Simulation summary

tetragonal TiWRu3Co3 (No. 115), Zr_Ti center, 1 in 4 by r²SCAN+rVV10+SOC -> electronic density of states near the Fermi level (within about 0.4 eV) 1.024 states/eV per atom
PdNi2Au3Sn6 (P-3m1) by PBEsol -> lowest q = 0 optical phonon frequency ν_opt (minus sign if imaginary) 40.88 cm-1
orthorhombic Ag2GeS2Se (No. 36), (110) surface, 6.0 Å film by HSE06 -> calculated minimum direct band gap 2.810 eV
Ga3AlAs2Sb2 (Pm), Zn substituting for Ga (site 3 of 3), 1 in 12 by r²SCAN+SOC (remark: doubtful: it includes the strain energy of another functional's geometry) -> ΔE_sub 0.5 eV
orthorhombic YCu3Ga2 (No. 65), Zn_Cu center (8-fold site), 1 in 18 by OFR2 -> electronic density of states near the Fermi level (within about 0.4 eV) 0.352 states/eV per atom
monoclinic Zr3Ti2TaN6 (No. 12), (010) surface, 14.0 Å film by HISS -> electronic density of states near the Fermi level (within about 0.2 eV) 0.312 states/eV per atom
CrAuSe4 (P2/m), neutral Au vacancy, 24-atom cell by r²SCAN+rVV10 (remark: doubtful) -> total spin moment m_s of the cell 0.001 μ_B, maximum spin magnetic moment on a single atom 3.054 μ_B
Ni2InSn2 (Pmmn) by r²SCAN+rVV10 (remark: doubtful) -> electronic density of states near the Fermi level (within about 0.2 eV) 0.308 states/eV per atom